formula & symmetry & theory & electron density of states mass [m_e] & effective density of conduction states at 300 K [per cm³] & distance to the next conduction band [eV] & hole mass [m_e] & hole density of states mass [m_e] & effective density of valence states at 300 K [per cm³] \\
\hline
SrBi2SnO6 & R3 & r2SCAN meta-GGA & 3.2 & 1.4e+20 & 0.55 & 13 & 16 & 1.7e+21 \\
orthorhombic InK$_{3}$I$_{4}$ & #65 & r2SCAN+rVV10 & 1.1 & 2.8e+19 & 0.53 & 2.9 & 8.5 & 6.2e+20 \\
monoclinic Pb$_{2}$NbO$_{8}$Se$_{2}$Cl & #4 & r2SCAN meta-GGA & 4.1 & 2.1e+20 & 1.00 & 4.7 & 7.4 & 5e+20 \\
trigonal Ba$_{2}$H$_{3}$At & #164 & r2SCAN meta-GGA & 2.2 & 8.4e+19 & 0.39 & 0.50 & 0.88 & 2.1e+19 \\